Calculated properties

Task: estimate the DFT (r2SCAN) result for BiAuO3 (space group Cmcm).
Answer: average Bader charge of Bi 2.00 e, average Bader charge of Au 1.17 e and average Bader charge of O -1.06 e

Task: estimate the DFT (r2SCAN) result for Sc3TiZn4 (space group P4/mmm).
Answer: average Bader charge of Sc 1.44 e, average Bader charge of Ti 1.03 e and average Bader charge of Zn -1.34 e

Task: estimate the r2SCAN+rVV10 result for CuScTe₂ (space group R3m, rhombohedral).
Answer: average Bader charge of Cu 0.16 e, average Bader charge of Sc 1.67 e and average Bader charge of Te -0.92 e

Task: estimate the DFT (r2SCAN) result for Li2Sb(CO3)(PO4) (space group P21/m).
Answer: average Bader charge of Li 0.92 e, average Bader charge of Sb 2.03 e, average Bader charge of C 2.35 e, average Bader charge of P 3.87 e and average Bader charge of O -1.44 e

Task: estimate the r2SCAN+rVV10 result for LiEuBi (space group Pnma, orthorhombic).
Answer: average Bader charge of Li 0.85 e, average Bader charge of Eu 1.23 e and average Bader charge of Bi -2.09 e

Q: What does DFT (r2SCAN) give for HfCuSiP (space group P4/nmm, tetragonal)?
A: The average Bader charge of Hf is 1.69 e, the average Bader charge of Cu is 0.17 e, the average Bader charge of Si is -0.62 e and the average Bader charge of P is -1.24 e.

Task: estimate the DFT (r2SCAN) result for Na₂UNpN₄ (space group P2/m, monoclinic).
Answer: average Bader charge of Na 0.84 e, average Bader charge of U 2.40 e, average Bader charge of Np 2.16 e and average Bader charge of N -1.56 e

Task: estimate the r2SCAN+rVV10 result for SrSb₂F₁₀ (space group Cc, monoclinic).
Answer: average Bader charge of Sr 1.77 e, average Bader charge of Sb 2.84 e and average Bader charge of F -0.74 e

Task: estimate the DFT (r2SCAN) result for Ca₂Pd₉Sn₃ (space group Cmcm, orthorhombic).
Answer: average Bader charge of Ca 1.44 e, average Bader charge of Pd -0.51 e and average Bader charge of Sn 0.57 e

Task: estimate the DFT (r2SCAN) result for Ce(IO₃)₃ (space group P2₁/c, monoclinic).
Answer: average Bader charge of Ce 2.29 e, average Bader charge of I 2.72 e and average Bader charge of O -1.16 e

Task: estimate the DFT (r2SCAN) result for Ba₂IrGa₇ (space group P4̄m2, tetragonal).
Answer: average Bader charge of Ba 1.22 e, average Bader charge of Ir -1.15 e and average Bader charge of Ga -0.18 e

Task: estimate the r2SCAN+rVV10 result for ZnIn₂Se₂S₂ (space group C2, monoclinic).
Answer: average Bader charge of Zn 0.88 e, average Bader charge of In 1.22 e, average Bader charge of Se -0.75 e and average Bader charge of S -0.91 e

Q: What does DFT (r2SCAN) give for TiV5W6 (space group Immm)?
A: The average Bader charge of Ti is 1.16 e, the average Bader charge of V is 0.73 e and the average Bader charge of W is -0.80 e.

Task: estimate the DFT (r2SCAN) result for TaWNi₆ (space group Pmm2, orthorhombic).
Answer: average Bader charge of Ta 1.38 e, average Bader charge of W 0.83 e and average Bader charge of Ni -0.37 e

Task: estimate the DFT (r2SCAN) result for SrCa₃Ir (space group C2/m, monoclinic).
Answer: average Bader charge of Sr 1.01 e, average Bader charge of Ca 0.82 e and average Bader charge of Ir -3.39 e

Task: estimate the r2SCAN+rVV10 result for C₁₀H₁₅ClCuN₂O₂S (space group P1̄, triclinic).
Answer: average Bader charge of Cl -0.67 e